Calculations on ordered Sn$_{0.3}$Si$_{0.7}$ (Imm2) with GGA-PBE yield a hole effective mass (harmonic mean over directions) of 0.157 m₀.
With rev-vdW-DF2, we obtain for Mg$_{2}$CdPbO$_{4}$ (P4mm) (remark: doubtful: the gap is so narrow that the bands may be inverted) a hole effective mass (harmonic mean over directions) of 1.282 m₀.